When C4H3ClO4 (P21/c) is calculated with r²SCAN+rVV10, the C 2p electron count per atom (filled states) is 2.3, the carbon 2p band centre (filled states only, valence band top at zero) is -5.16 eV, the H 1s electron count per atom (filled states) is 0.5, the hydrogen 1s band centre (filled states only, valence band top at zero) is -6.91 eV, the O 2p electron count per atom (filled states) is 4.7 and the oxygen 2p band centre (filled states only, valence band top at zero) is -3.63 eV.

We ran r²SCAN on La2 Rh4 Sb3 Zn1 (P-4m2) and found that its Zn 3d electron count per atom (filled states) is 10, its occupied Zn 3d band center relative to the Fermi level is -7.36 eV, its Sb 5s electron count per atom (filled states) is 1.5, its occupied Sb 5s band center relative to the Fermi level is -10.27 eV, its Sb 5p electron count per atom (filled states) is 3.4 and its occupied Sb 5p band center relative to the Fermi level is -3.78 eV.

When Ge1 Pt8 Sr3 (R3m) is calculated with r²SCAN, the Pt 5d electron count per atom (filled states) is 9.1, the occupied Pt 5d band center relative to the Fermi level is -3.15 eV, the Ge 4s electron count per atom (filled states) is 1.7, the occupied Ge 4s band center relative to the Fermi level is -8.23 eV, the Ge 4p electron count per atom (filled states) is 2.6 and the occupied Ge 4p band center relative to the Fermi level is -3.70 eV.

We ran r²SCAN+U on Fe1 O7 Sr3 Ti1 (I4mm) and found that its Fe 3d electron count per atom (filled states) is 5.6, its occupied Fe 3d band center relative to the Fermi level is -6.27 eV, its Ti 3d electron count per atom (filled states) is 1.9, its occupied Ti 3d band center relative to the Fermi level is -3.99 eV, its O 2p electron count per atom (filled states) is 5.1 and its occupied O 2p band center relative to the Fermi level is -2.79 eV.

We ran r²SCAN on KCdPdF6 (Imma) and found that its F 2p electron count per atom (filled states) is 5.7 and its fluorine 2p band centre (filled states only, valence band top at zero) is -3.65 eV.

We ran r²SCAN on Ru1 Sc1 Ta1 (I4/mmm) and found that its Sc 3d electron count per atom (filled states) is 1.8, its occupied Sc 3d band center relative to the Fermi level is -1.75 eV, its Ta 5d electron count per atom (filled states) is 3.9, its occupied Ta 5d band center relative to the Fermi level is -2.81 eV, its Ru 4d electron count per atom (filled states) is 7.4 and its occupied Ru 4d band center relative to the Fermi level is -2.90 eV.

We ran r²SCAN+rVV10 on As3 La4 O2 Sr2 (I4/mmm) and found that its La 5d electron count per atom (filled states) is 1.9, its occupied La 5d band center relative to the Fermi level is -2.90 eV, its La 4f electron count per atom (filled states) is 0.2, its occupied La 4f band center relative to the Fermi level is -2.94 eV, its As 4s electron count per atom (filled states) is 1.6 and its occupied As 4s band center relative to the Fermi level is -10.65 eV.

When F1 Hg2 Rb1 (Cmcm) is calculated with r²SCAN+rVV10, the Rb 4p electron count per atom (filled states) is 6.0, the rubidium 4p band centre (filled states only, valence band top at zero) is -9.35 eV, the Hg 5d electron count per atom (filled states) is 10, the mercury 5d band centre (filled states only, valence band top at zero) is -6.37 eV, the F 2p electron count per atom (filled states) is 5.8 and the fluorine 2p band centre (filled states only, valence band top at zero) is -2.27 eV.